{"formula": "ordered HfAs0.5P0.5", "sg": "R3m, rhombohedral", "xc": "PBEsol", "DOS near EF (about ±0.2 eV) [states/eV per atom]": 0.141, "polycrystalline shear modulus in the Voigt-Reuss-Hill approximation [GPa]": 85.15, "Young's modulus (Voigt–Reuss–Hill average) [GPa]": 213.7, "elastic stiffness coefficient c11 [GPa]": 229.2, "elastic stiffness coefficient c12 [GPa]": 84.65, "elastic stiffness coefficient c13 [GPa]": 110.1}
{"formula": "TaNi4P2", "sg": "P42/mnm", "case": "(001) surface, 8.7 Å film", "xc": "HSE06", "DOS near EF (about ±0.2 eV) [states/eV per atom]": 0.361}
{"formula": "RhMo4V5(101) surface", "sg": "P4/mmm, tetragonal", "case": "t_film = 8.9 Å", "xc": "HSE06", "DOS near EF (about ±0.2 eV) [states/eV per atom]": 0.521}
{"formula": "Sn4Rh(110) surface", "sg": "I4_1/acd, tetragonal", "case": "t_film = 6.6 Å", "xc": "HSE06", "DOS near EF (about ±0.2 eV) [states/eV per atom]": 0.462}
{"formula": "MoTa4(0001) surface", "sg": "R-3m, rhombohedral", "case": "t_film = 14.1 Å", "xc": "MS0", "DOS near EF (about ±0.2 eV) [states/eV per atom]": 1.169}
{"formula": "Ga3ZnCa", "sg": "I4mm, tetragonal", "xc": "HSE06", "DOS near EF (about ±0.2 eV) [states/eV per atom]": 0.169}
{"formula": "Nb2Co3Sn", "sg": "P63/mmc", "case": "(10-10) surface, 12.9 Å film", "xc": "LDA", "DOS near EF (about ±0.2 eV) [states/eV per atom]": 1.314}
{"formula": "ZnYMgCa", "case": "slab model of the (110) surface, roughly 10 angstroms thick", "xc": "optB88-vdW", "remark": "doubtful", "DOS near EF (about ±0.2 eV) [states/eV per atom]": 0.819}
{"formula": "Al2WV3C2(11-20) surface", "sg": "P3m1, trigonal", "case": "t_film = 4.4 Å", "xc": "r²SCAN", "DOS near EF (about ±0.2 eV) [states/eV per atom]": 0.421}
{"formula": "AuPd2Zr2(001) surface", "sg": "Cmcm, orthorhombic", "case": "t_film = 7.3 Å", "xc": "BEEF-vdW", "DOS near EF (about ±0.2 eV) [states/eV per atom]": 0.823}
{"formula": "NiTiSi2", "case": "slab model of the (100) surface, around 11 Å in thickness, indices relative to the ordered structure's axes, outermost Ti exchanged for Zr", "xc": "HSE06", "DOS near EF (about ±0.2 eV) [states/eV per atom]": 0.460}
{"formula": "FeMn2Hf3(110) surface", "sg": "P4/mmm, tetragonal", "case": "t_film = 8.8 Å", "xc": "WC", "DOS near EF (about ±0.2 eV) [states/eV per atom]": 1.014, "spin polarization ratio near the Fermi energy [%]": -57.50, "highest spin moment of any atom [Bohr magnetons]": 2.641}